DFT results

crystal  space group  system  method  remark  result  experimental value
BHf2Ir6  Fm-3m, cubic  -  MACE-MPA-0 (machine-learned potential)  -  enthalpy of formation -0.88 eV atom⁻¹  -
CsBaIrH6  F-43m  -  vdW-DF  -  enthalpy of formation -0.62 eV atom⁻¹  -
GeO2  Cc, monoclinic  (010) face, slab thickness = 8.9 Å  HSE06  doubtful: the cells may differ in a second way, such as a distortion that only some of them made, so their differences needn't come from the stated change  calculated Eg 4.99 eV  bulk GeO2 (rutile, P42/mnm): band gap 4.68 eV
Fe3Co2Pd  P4/mmm  -  PBEsol  -  average DOS within approximately ±0.4 eV of the Fermi level 0.846 states/eV per atom; spin polarization near the Fermi level -60.15 %; largest local spin magnetic moment μ_spin 2.813 μ_B  -
Chevrel-phase Mo3S4  -  boron-on-sulfur substitution (4-fold site), site fraction 1/16  r2SCAN+SOC  -  ΔE_sub 3.31 eV  -
AlGaSe2  Cm, monoclinic  -  LDA  doubtful  CBM effective mass 0.38 m_e  -
Al3As2GaN2  Pm, monoclinic  neutral aluminum on the gallium site, 32-atom supercell  PBEsol  -  average DOS within approximately ±0.4 eV of the Fermi level 0.055 states/eV per atom  -
Al2As3Ga4Sb3  P3m1, trigonal  neutral aluminum vacancy (next to 3 As and 1 Sb), relative to the pure elements, supercell of 36 atoms  PET-OMat-S (machine-learned potential)  -  E_f 2.99 eV  -
Sc2Te3  Fddd, orthorhombic  (001) face, slab thickness = 18.2 Å  PBEsol  -  electron affinity 4.65 eV  -
FeLaO3  Imma, orthorhombic  neutral iron vacancy, 40-atom supercell  PBEsol  -  average DOS within approximately ±0.4 eV of the Fermi level 0.400 states/eV per atom; spin polarization near the Fermi level -74.54 %; net spin magnetization integrated over the cell 21.95 μ_B; largest local spin magnetic moment μ_spin 3.319 μ_B  -
Fe2P-type FeMnP  -  neutral phosphorus on the iron site, 27-atom supercell  HISS  -  average DOS within approximately ±0.4 eV of the Fermi level 0.241 states/eV per atom; spin polarization near the Fermi level 27.53 %; net spin magnetization integrated over the cell 44.97 μ_B; largest local spin magnetic moment μ_spin 3.902 μ_B  -
AlCaGa2InIr  Pmma, orthorhombic  (001) face, slab thickness = 21.3 Å  OFR2  doubtful: it includes the strain energy of another functional's geometry  surface energy per unit area 1.09 J/m^2  -